DFT results

We ran r2SCAN on the point defect Bi_Cu in chalcopyrite copper aluminum disulfide (1 in every 8 substituted) and found that its a-axis lattice constant is 5.370 Å, its lattice parameter c is 10.61 Å, its doped-site bond distance d_avg, averaged over the 4 nearest neighbours is 2.748 Å and its volume change per atom is 4.111 %. When YC2 [C2/m] is calculated with r2SCAN, the a-axis lattice constant is 5.160 Å, the lattice constant b is 5.081 Å and the lattice parameter c is 6.140 Å. We ran r2SCAN on a substitutional vanadium impurity at the Cr site in Pd₆CrMg [Pmmm, no. 47] (1 in every 4 substituted) and found that its a-axis lattice constant is 3.909 Å, its lattice constant b is 3.909 Å, its lattice parameter c is 7.810 Å, its doped-site bond distance d_avg, averaged over the 12 nearest neighbours is 2.727 Å and its volume change per atom is -0.261 %. We ran PBEsol on F substituting for O (site 2 of 3) in Bi3GaO6 [P21/c] (1 in 24) and found that its a-axis lattice constant is 5.511 Å, its lattice constant b is 6.288 Å, its lattice parameter c is 9.662 Å, its average nearest-neighbor distance at the doped site is 2.033 Å and its volume change per atom is 1.750 %.